DFT results

tetragonal LaOF (space group P4/nmm), -3.6% uniaxial strain along [110] | DFT-PBEsol (remark: without LO-TO splitting) | ω_max(Γ) 496 1/cm
Au2AlSn (space group P-6m2), -2.25% uniaxial strain along [0001], other dimensions held | PET-OMat-S (machine-learned potential) (remark: without LO-TO splitting) | ω_max(Γ) 191 1/cm
monoclinic InSc2YN4 (space group P2/m) | DFT-PBEsol (remark: without LO-TO splitting) | ω_max(Γ) 611 1/cm
hcp tin (space group P63/mmc) | DFT-PBE (remark: without LO-TO splitting) | ω_max(Γ) 86 1/cm [measured: Sn (β-Sn, I41/amd): highest zone-centre phonon 132.5 cm⁻¹ (Γ5 mode, neutron scattering)]
In2PAs (space group R3m) | SevenNet-l3i5 (machine-learned potential) (remark: without LO-TO splitting) | ω_max(Γ) 314 1/cm
ordered Sn0.5Ge0.5O2, atomically thin sheet, uniaxial strain ε_xx = -0.8%, x ∥ shortest lattice vector | PET-MAD-S 1.6 (machine-learned potential) (remark: without LO-TO splitting) | ω_max(Γ) 637 1/cm
cubic HgRu3C (space group Pm-3m) | DFT-PBE (remark: without LO-TO splitting) | ω_max(Γ) 437 1/cm
Ge5C3 (space group P-43m) | GFN1-xTB (tight binding) (remark: without LO-TO splitting) | ω_max(Γ) 513 1/cm